Relaxed structures from a DFT study of one Sr atom on free-standing monolayer 1H-MoSe2 with O in place of one Se of the upper face

They can include metastable forms and reference structures, such as a clean host or a free molecule. Learned potentials proposed many of the starting structures, and made any amorphous part.

A slab (Mo27OSe53Sr), relaxed in r2SCAN+rVV10:
82
Lattice="14.8664 8.5831 0 -14.8664 8.5831 0 0 0 17" pbc="T T F"
Se 0 0.001 6.053
Se -1.672 2.884 6.291
Se 1.671 2.889 6.276
Se 4.967 2.868 6.342
Se -9.895 5.711 6.338
Se -0.002 5.742 6.338
Se 9.889 5.71 6.337
Se -11.53 8.587 6.276
Se 11.527 8.587 6.295
Se -1.667 14.274 6.295
Se 1.661 14.277 6.291
Se -4.969 2.869 6.357
Se -6.603 5.721 6.37
Se -3.31 5.718 6.368
Se 3.307 5.728 6.357
Se 6.6 5.726 6.364
Se -8.253 8.584 6.357
Se -4.955 8.578 6.375
Se -1.657 8.583 6.371
Se 1.653 8.588 6.37
Se 4.951 8.587 6.375
Se 8.249 8.59 6.363
Se -6.608 11.436 6.364
Se -3.303 11.433 6.363
Se -0.001 11.429 6.357
Se 3.297 11.442 6.368
Se 6.604 11.441 6.371
Mo -1.595 0.923 7.841
Mo 1.613 0.932 7.832
Mo 0.001 15.324 7.841
Mo 0.007 3.798 7.95
Mo -11.574 6.691 7.95
Mo -3.304 3.794 8.007
Mo 3.301 3.8 7.989
Mo 6.604 3.813 8.013
Mo -8.267 6.676 8.011
Mo -4.954 6.669 8.03
Mo -1.65 6.668 8.016
Mo 1.648 6.67 8.011
Mo 4.949 6.673 8.024
Mo 8.26 6.676 8.011
Mo 11.563 6.677 7.953
Mo -9.926 9.543 7.989
Mo -6.614 9.534 8.024
Mo -3.305 9.537 8.029
Mo -0.002 9.537 8.025
Mo 3.299 9.542 8.03
Mo 6.606 9.537 8.029
Mo 9.913 9.548 8.003
Mo -4.955 12.399 8.011
Mo -1.641 12.394 8.003
Mo 1.634 12.409 8.006
Mo 4.949 12.405 8.016
Mo 8.258 12.397 8.025
O 0.02 0.013 8.8
Se -1.592 2.766 9.605
Se 1.612 2.771 9.591
Se -9.946 5.746 9.643
Se 0.003 5.681 9.643
Se 9.932 5.735 9.643
Se -11.661 8.594 9.591
Se 11.645 8.584 9.603
Se -1.61 14.377 9.603
Se 1.599 14.406 9.605
Se -4.95 2.858 9.668
Se 4.942 2.854 9.653
Se -6.619 5.725 9.677
Se -3.293 5.698 9.671
Se 3.292 5.697 9.662
Se 6.609 5.721 9.67
Se -8.288 8.587 9.662
Se -4.961 8.581 9.682
Se -1.652 8.572 9.678
Se 1.648 8.573 9.677
Se 4.951 8.581 9.682
Se 8.273 8.583 9.668
Se -6.608 11.448 9.67
Se -3.297 11.457 9.668
Se -0.001 11.451 9.668
Se 3.287 11.466 9.67
Se 6.597 11.45 9.678
Sr 14.462 8.348 10.947

A slab (Mo27OSe53Sr), relaxed in r2SCAN+rVV10:
82
Lattice="14.8664 8.5831 0 -14.8664 8.5831 0 0 0 17" pbc="T T F"
Se -0.001 0.014 6.053
Se -1.673 2.905 6.296
Se 1.671 2.905 6.296
Se -9.894 5.729 6.34
Se 9.892 5.729 6.339
Se -0.001 5.763 6.338
Se -11.534 8.604 6.292
Se 11.532 8.604 6.292
Se -0.001 11.446 6.343
Se -1.667 14.289 6.277
Se 1.665 14.29 6.277
Se -4.97 2.884 6.358
Se 4.967 2.884 6.358
Se -6.606 5.741 6.372
Se -3.315 5.743 6.364
Se 3.313 5.743 6.364
Se 6.604 5.741 6.373
Se -8.261 8.605 6.369
Se -4.962 8.601 6.376
Se -1.66 8.603 6.365
Se 1.658 8.603 6.365
Se 4.96 8.601 6.377
Se 8.259 8.605 6.369
Se -6.612 11.456 6.371
Se -3.308 11.454 6.358
Se 3.306 11.454 6.358
Se 6.609 11.456 6.371
Mo -1.598 0.935 7.842
Mo 1.595 0.936 7.842
Mo -0.001 15.318 7.833
Mo -6.608 3.832 8.026
Mo -3.313 3.822 8.004
Mo -0.001 3.829 7.954
Mo 3.311 3.823 8.005
Mo 6.606 3.832 8.026
Mo -11.582 6.693 7.951
Mo -8.269 6.693 8.017
Mo -4.957 6.692 8.03
Mo -1.653 6.69 8.012
Mo 1.65 6.69 8.012
Mo 4.954 6.692 8.031
Mo 8.267 6.693 8.017
Mo 11.58 6.693 7.95
Mo -9.93 9.562 8.008
Mo -6.615 9.554 8.031
Mo -3.305 9.559 8.025
Mo -0.001 9.556 8.014
Mo 3.303 9.559 8.025
Mo 6.613 9.553 8.031
Mo 9.928 9.562 8.007
Mo -4.953 12.419 8.012
Mo -1.641 12.423 7.99
Mo 1.639 12.423 7.991
Mo 4.951 12.419 8.012
O -0.001 17.158 8.8
Se -1.612 2.804 9.604
Se 1.61 2.804 9.604
Se -0.001 5.712 9.644
Se -9.949 5.756 9.644
Se 9.947 5.756 9.644
Se -11.677 8.594 9.606
Se 11.675 8.594 9.605
Se -1.595 14.4 9.592
Se 1.592 14.4 9.592
Se -4.951 2.873 9.669
Se 4.948 2.873 9.67
Se -6.618 5.743 9.679
Se -3.297 5.725 9.669
Se 3.295 5.726 9.67
Se 6.616 5.743 9.679
Se -8.287 8.602 9.672
Se -4.957 8.604 9.683
Se -1.65 8.597 9.671
Se 1.648 8.597 9.672
Se 4.954 8.604 9.684
Se 8.285 8.602 9.671
Se -6.6 11.468 9.678
Se -3.288 11.482 9.663
Se -0.001 11.475 9.654
Se 3.286 11.483 9.663
Se 6.598 11.468 9.678
Sr -0.003 0.48 10.947

A slab (Mo27OSe53Sr), relaxed in r2SCAN+rVV10:
82
Lattice="14.8664 8.5831 0 -14.8664 8.5831 0 0 0 17" pbc="T T F"
Sr -1.875 1.082 5.614
Se -14.808 8.549 7.716
Se -4.993 2.882 8.023
Se -1.669 2.906 8.007
Se 1.686 2.863 7.989
Se -9.906 5.718 8.041
Se -3.319 5.746 8.048
Se 0.008 5.742 8.039
Se -11.537 8.595 7.994
Se 8.23 8.583 8.049
Se 11.516 8.575 8.007
Se -4.969 14.288 8.039
Se -1.637 14.274 7.989
Se 1.654 14.275 7.995
Se 4.972 2.87 8.051
Se -6.618 5.738 8.065
Se 3.309 5.727 8.062
Se 6.604 5.725 8.071
Se -8.256 8.59 8.06
Se -4.961 8.592 8.076
Se -1.657 8.584 8.071
Se 1.651 8.583 8.071
Se 4.944 8.582 8.076
Se -6.608 11.443 8.071
Se -3.306 11.435 8.062
Se 0 11.424 8.05
Se 3.299 11.437 8.06
Se 6.587 11.444 8.065
Mo -1.523 0.879 9.537
Mo -13.295 9.481 9.567
Mo 0.007 15.356 9.567
Mo -6.624 3.823 9.712
Mo -3.34 3.819 9.68
Mo 0.026 3.795 9.654
Mo 3.302 3.798 9.695
Mo 6.607 3.817 9.724
Mo -11.588 6.689 9.656
Mo -8.275 6.685 9.714
Mo -4.959 6.68 9.724
Mo -1.654 6.662 9.711
Mo 1.65 6.668 9.717
Mo 4.951 6.674 9.729
Mo 8.27 6.683 9.711
Mo -9.927 9.542 9.696
Mo -6.616 9.54 9.731
Mo -3.305 9.54 9.729
Mo -0.003 9.535 9.724
Mo 3.296 9.541 9.731
Mo 6.601 9.536 9.724
Mo 9.889 9.565 9.68
Mo -4.95 12.402 9.717
Mo -1.638 12.406 9.695
Mo 1.639 12.408 9.696
Mo 4.938 12.405 9.714
Mo -3.274 15.245 9.654
O -14.855 8.576 10.548
Se -1.623 2.755 11.258
Se 1.613 2.76 11.296
Se -9.956 5.747 11.349
Se 0 5.67 11.349
Se 9.956 5.747 11.349
Se -11.668 8.598 11.298
Se 11.668 8.611 11.258
Se -1.584 14.388 11.296
Se 1.586 14.388 11.298
Se -4.954 2.86 11.354
Se 4.94 2.852 11.365
Se -6.624 5.729 11.372
Se -3.302 5.695 11.365
Se 3.292 5.694 11.371
Se 6.618 5.728 11.377
Se -8.293 8.589 11.373
Se -4.959 8.585 11.386
Se -1.653 8.569 11.377
Se 1.644 8.573 11.382
Se 4.951 8.584 11.386
Se 8.282 8.594 11.365
Se -6.603 11.454 11.382
Se -3.286 11.467 11.372
Se -0.001 11.461 11.365
Se 3.281 11.469 11.373
Se 6.592 11.454 11.373

A slab (Mo27OSe53Sr), relaxed in r2SCAN+rVV10:
82
Lattice="14.8664 8.5831 0 -14.8664 8.5831 0 0 0 17" pbc="T T F"
Sr -3.295 15.261 5.678
Se 0.033 0.022 7.696
Se -1.654 2.874 7.946
Se 1.674 2.869 7.942
Se -11.546 8.6 7.942
Se 11.565 8.659 7.939
Se -1.586 14.268 7.941
Se 1.66 14.298 7.948
Se -4.977 2.882 7.989
Se 4.961 2.865 7.992
Se -9.906 5.719 7.989
Se -6.616 5.723 8.013
Se -3.31 5.718 8.003
Se 0 5.73 7.989
Se 3.297 5.723 8.004
Se 6.584 5.723 8.002
Se 9.864 5.695 7.964
Se -8.263 8.578 8.005
Se -4.964 8.566 8.014
Se -1.657 8.567 8.009
Se 1.649 8.576 8.013
Se 4.937 8.585 8.014
Se 8.228 8.598 7.977
Se -6.619 11.424 8.002
Se -3.307 11.41 7.976
Se 0.007 11.414 7.989
Se 3.296 11.442 8.002
Se 6.591 11.449 8.008
Mo -1.509 0.906 9.519
Mo 1.571 0.909 9.52
Mo 11.585 6.69 9.548
Mo 0.027 15.412 9.519
Mo -3.3 3.794 9.636
Mo 0.009 3.791 9.607
Mo 3.297 3.798 9.641
Mo -11.58 6.698 9.607
Mo 8.25 6.696 9.637
Mo -9.931 9.54 9.641
Mo 9.891 9.544 9.626
Mo -4.943 12.38 9.637
Mo -1.656 12.373 9.627
Mo 1.635 12.409 9.636
Mo 6.606 3.815 9.655
Mo -8.274 6.677 9.662
Mo -4.957 6.662 9.67
Mo -1.656 6.659 9.659
Mo 1.646 6.663 9.661
Mo 4.944 6.673 9.666
Mo -6.617 9.528 9.666
Mo -3.308 9.529 9.66
Mo -0.008 9.528 9.663
Mo 3.292 9.544 9.67
Mo 6.599 9.539 9.66
Mo 4.938 12.403 9.659
Mo 8.247 12.396 9.662
O 0.023 0.017 10.532
Se -1.608 2.764 11.245
Se 9.96 5.751 11.248
Se 11.664 8.589 11.204
Se -1.597 14.389 11.203
Se 1.587 14.392 11.243
Se 1.617 2.768 11.25
Se 4.944 2.855 11.305
Se -6.622 5.718 11.322
Se -3.296 5.685 11.314
Se -0.003 5.675 11.299
Se 3.29 5.696 11.315
Se 6.617 5.728 11.308
Se -11.663 8.601 11.251
Se -8.29 8.585 11.315
Se -4.958 8.575 11.322
Se -1.659 8.568 11.317
Se 1.641 8.573 11.322
Se 4.948 8.585 11.322
Se 8.273 8.586 11.303
Se -6.598 11.45 11.308
Se 6.591 11.447 11.317
Se 9.921 11.428 11.299
Se -3.295 11.454 11.304
Se -0.009 11.46 11.301
Se 3.275 11.469 11.314
Se 4.912 14.327 11.299

A slab (Mo27OSe53Sr), relaxed in r2SCAN+rVV10:
82
Lattice="14.8664 8.5831 0 -14.8664 8.5831 0 0 0 17" pbc="T T F"
Sr 0.023 2.239 5.623
Se -0.009 17.121 7.713
Se -1.717 2.86 7.997
Se 1.718 2.863 8.011
Se -3.327 5.732 8.044
Se 0.001 5.734 8.005
Se 3.328 5.736 8.042
Se -11.547 8.583 7.992
Se 11.539 8.578 7.981
Se -0.003 11.422 8.04
Se -9.873 11.453 8.037
Se 9.876 11.45 8.041
Se -4.965 14.292 8.034
Se -1.647 14.267 7.989
Se 1.64 14.272 7.99
Se 4.958 14.297 8.037
Se -6.617 5.725 8.064
Se 6.615 5.729 8.062
Se -8.256 8.584 8.053
Se -4.962 8.583 8.067
Se -1.659 8.579 8.055
Se 1.658 8.583 8.056
Se 4.961 8.589 8.067
Se 8.254 8.585 8.053
Se -6.599 11.439 8.063
Se -3.306 11.433 8.052
Se 3.302 11.438 8.054
Se 6.598 11.444 8.064
Mo 13.302 9.464 9.548
Mo -0.01 3.788 9.622
Mo -13.328 9.452 9.556
Mo -3.278 15.258 9.647
Mo -0.006 15.338 9.576
Mo -3.323 3.808 9.689
Mo 3.342 3.82 9.69
Mo -8.275 6.68 9.71
Mo -4.961 6.673 9.719
Mo -1.653 6.655 9.692
Mo 1.656 6.657 9.692
Mo 4.959 6.678 9.718
Mo 8.272 6.681 9.708
Mo -6.614 9.533 9.722
Mo -3.304 9.534 9.718
Mo -0.001 9.527 9.707
Mo 3.302 9.538 9.718
Mo 6.614 9.539 9.722
Mo 9.929 9.538 9.683
Mo -9.92 9.551 9.686
Mo -8.25 12.4 9.715
Mo -4.944 12.399 9.709
Mo -1.643 12.399 9.688
Mo 1.634 12.404 9.689
Mo 4.943 12.404 9.711
Mo 8.25 12.399 9.716
Mo 3.268 15.257 9.651
O -0.016 17.143 10.544
Se -1.612 2.759 11.27
Se 1.616 2.764 11.261
Se 0 5.657 11.321
Se -11.675 8.598 11.28
Se 11.672 8.59 11.282
Se -4.912 14.325 11.343
Se 4.906 14.329 11.345
Se -1.593 14.373 11.296
Se 1.583 14.378 11.298
Se -6.622 5.725 11.372
Se -3.296 5.698 11.358
Se 3.298 5.703 11.362
Se 6.622 5.729 11.37
Se -8.294 8.588 11.364
Se -4.958 8.58 11.378
Se -1.648 8.56 11.361
Se 1.647 8.562 11.36
Se 4.957 8.586 11.377
Se 8.294 8.588 11.362
Se -9.916 11.436 11.361
Se -6.597 11.449 11.372
Se -0.004 11.449 11.355
Se 9.919 11.432 11.356
Se -3.285 11.458 11.364
Se 3.281 11.462 11.364
Se 6.596 11.453 11.374

A slab (Mo27OSe53Sr), relaxed in r2SCAN+rVV10:
82
Lattice="14.8664 8.5831 0 -14.8664 8.5831 0 0 0 17" pbc="T T F"
Sr -0.003 15.011 5.614
Se -0.003 0.085 7.712
Se -4.976 2.885 8.05
Se -1.68 2.893 7.993
Se 1.673 2.893 7.993
Se 4.969 2.885 8.05
Se -9.894 5.733 8.04
Se -0.003 5.744 8.039
Se 9.887 5.733 8.04
Se -11.547 8.625 7.988
Se 11.54 8.625 7.988
Se -3.321 11.433 8.047
Se -0.003 11.415 8.021
Se 3.315 11.433 8.047
Se -1.685 14.282 8.008
Se 1.677 14.281 8.009
Se -6.611 5.735 8.071
Se -3.316 5.736 8.059
Se 3.309 5.736 8.059
Se 6.604 5.735 8.071
Se -8.255 8.599 8.062
Se -4.966 8.588 8.075
Se -1.665 8.58 8.064
Se 1.658 8.58 8.064
Se 4.958 8.588 8.075
Se 8.248 8.599 8.062
Se -6.609 11.453 8.071
Se 6.602 11.453 8.071
Mo -0.004 15.426 9.536
Mo -1.567 0.927 9.565
Mo 1.56 0.926 9.565
Mo -6.613 3.827 9.723
Mo -3.304 3.812 9.695
Mo -0.004 3.802 9.654
Mo 3.297 3.812 9.695
Mo 6.606 3.826 9.724
Mo -11.57 6.722 9.654
Mo -8.271 6.692 9.717
Mo -4.959 6.681 9.73
Mo -1.657 6.671 9.712
Mo 1.65 6.671 9.712
Mo 4.952 6.68 9.73
Mo 8.263 6.692 9.717
Mo 11.563 6.722 9.654
Mo -6.615 9.548 9.728
Mo -3.311 9.546 9.723
Mo -0.004 9.531 9.712
Mo 3.305 9.546 9.723
Mo 6.608 9.548 9.729
Mo -9.931 9.558 9.695
Mo 9.923 9.558 9.695
Mo -4.947 12.417 9.711
Mo -1.642 12.376 9.679
Mo 1.636 12.375 9.68
Mo 4.939 12.417 9.711
O -0.004 0.031 10.549
Se -1.616 2.778 11.296
Se 1.608 2.778 11.296
Se -0.004 5.685 11.348
Se -9.96 5.762 11.35
Se 9.953 5.762 11.35
Se -11.674 8.615 11.296
Se 11.668 8.615 11.295
Se -1.577 14.395 11.257
Se 1.569 14.395 11.257
Se -4.943 2.866 11.365
Se 4.936 2.866 11.365
Se -6.622 5.734 11.382
Se -3.296 5.704 11.372
Se 3.289 5.704 11.373
Se 6.615 5.734 11.382
Se -8.293 8.601 11.371
Se -4.96 8.593 11.385
Se -1.654 8.579 11.371
Se 1.647 8.579 11.371
Se 4.953 8.592 11.386
Se 8.286 8.601 11.371
Se -6.6 11.464 11.377
Se -3.286 11.472 11.365
Se -0.004 11.459 11.354
Se 3.279 11.472 11.366
Se 6.593 11.464 11.377
